Computed values

* H interstitial at a (011) twin boundary in C54-phase TiSi2, 3.53 solute atoms per nm², with a the shortest axis and c the longest: DFT (r2SCAN) minimum H-Ti distance 1.83 angstrom, minimum H-Si distance 1.92 angstrom, Bader charge of the H solute -0.52 e, increase in normal expansion over the pure, solute-free grain boundary 0.01 angstrom